Calculated properties

Within DFT-PBE, a (010) slab of YHfCoNi (Pmc2$_1$) (5.1-Å-thick slab) is found to have a density of electronic states g(E) within roughly 0.2 eV on either side of the Fermi level of 0.798 states/eV per atom.

Within DFT-PBE, a sheet of HfTiTe10 (Amm2) (2 layers) (remark: doubtful) is found to have a density of electronic states g(E) within roughly 0.2 eV on either side of the Fermi level of 0.074 states/eV per atom.

Within DFT-PBEsol, LiNiOS (P3m1) is found to have a density of electronic states g(E) within roughly 0.2 eV on either side of the Fermi level of 0.525 states/eV per atom and an average v$_F$ of 3.100 10⁵ m/s.

Within DFT-PBE, a (001) film of Ru2Al3 (about 14 Å thick, with Ge for the outermost Al) is found to have a density of electronic states g(E) within roughly 0.2 eV on either side of the Fermi level of 0.256 states/eV per atom.